Sn3Te2Se (space group R32) by optPBE-vdW → calculated band gap 0.00 eV